r²SCAN-D4//ωB97X-D3(BJ) run on the gas-phase dissociative ionization e⁻ + AlF2 → AlF⁺ + F + 2 e⁻ (remark: not checked against measurements) finished: E_th (thermochemical, 0 K) = 14.21 eV
ωB97M-V//ωB97X-D3(BJ) run on reaction B(SH)3(g) + e⁻ → B(SH)2⁺(g) + SH⁻(g) + e⁻ (remark: not checked against measurements) finished: E_th (thermochemical, 0 K) = 8.90 eV